- H_i defect in amorphous In-Ga-Zn oxide, cation ratio In:Ga:Zn = 3:2:1, N = 174 atoms, sample 2: DD-PBE0 + transition-state theory with r2SCAN prefactors (remark: a learned potential made the glass; the activation energy is too high, to judge by measurements) log10 of the defect's diffusivity in cm²/s (at 100 °C, Fermi level at the conduction band minimum, with trapping at charge -1) -15.3
- one HF molecule on free-standing monolayer h-BN with a four-atom pore (one N and its three nearest neighbours) whose 6 edge atoms are each terminated by one H, at the saddle point for passage through the sheet: r2SCAN+rVV10 harmonic wavenumber of the guest with the sheet held still (highest mode) 2553 cm-1, harmonic wavenumber of the guest with the sheet held still (2nd highest mode) 1147 cm-1, harmonic wavenumber of the guest with the sheet held still (3rd highest mode) 996 cm-1, harmonic wavenumber of the guest with the sheet held still (4th highest mode) 318 cm-1, harmonic wavenumber of the guest with the sheet held still (5th highest mode) 216 cm-1
- single Pt atom on free-standing 1L 1H-MoS2 with one S vacancy in the upper face at ε = +4% (biaxial tension): RPBE on r2SCAN+rVV10 geometries (remark: the same calculation in r2SCAN+rVV10 missed its lab check) binding energy (at its deepest site, against the free atom, positive if bound) 4.99 eV, energy relative to the free atom (at the transition state for passing through) -1.31 eV, energy relative to an adatom on the pristine sheet (at its deepest site) -2.57 eV, energy relative to an adatom on the pristine sheet (at the transition state for passing through) 1.12 eV
- gas-phase dissociative ionization e⁻ + TeH(OtBu) → TeH + OtBu⁺ (rearranged) + 2 e⁻: CCSD(T)//ωB97X-D3(BJ) (remark: not checked against measurements) thermochemical threshold energy at 0 K 8.09 eV
- Ni2Si [Pnma], K on Si's site, rich limits set by the pure elements or spontaneous vacancies, ignoring other compounds: r²SCAN (remark: not checked against measurements) solution energy (Ni-rich, K from bulk K) 4.61 eV, solution energy (Si-rich, K from bulk K) 6.19 eV
- amorphous Ga-Zn mixed oxide with a molar Ga-to-Zn ratio of 1:2, O atom (bonded to 1 Ga and 2 Zn; 3.96 Å from the defect) at interstitial H (charge -1; as H on metal; nearest metals Zn at 1.7 Å, Zn at 1.7 Å, Zn at 2.6 Å, Ga at 2.7 Å and Zn at 2.7 Å): r²SCAN (remark: such values missed their lab check; a learned potential made the glass; usually not the lowest form at this charge) quadrupole coupling C_Q of ¹⁷O 3.57 MHz, field-gradient asymmetry η 0.34
- amorphous Ga-Zn mixed oxide with a molar Ga-to-Zn ratio of 1:5, Zn atom (bonded to 5 O; to 4 O without the defect; 3.72 Å from the defect) at an O vacancy (charge +2; the missing O was bonded to 4 Zn; nearest metals Zn at 1.6 Å, Zn at 1.9 Å, Zn at 2.2 Å, Zn at 2.5 Å and Zn at 3.1 Å): HSE06 on r2SCAN geometries (remark: such values missed their lab check; a learned potential made the glass; includes a lasting rearrangement of the glass) quadrupole coupling C_Q of ⁶⁷Zn -9.8 MHz
- layered hexagonal phase of GaN containing magnesium at 6.25% and molybdenum at 2.08% of the cation sites, constrained to stay flat, zero pressure, one Ga44Mg3MoN48 SQS: r2SCAN+rVV10 (remark: not checked against measurements) lattice constant a 3.321 Å, lattice constant c 4.671 Å